Computed values

ZrS2, sheet
functional: HSE06@PBE
electron affinity: 4.83 eV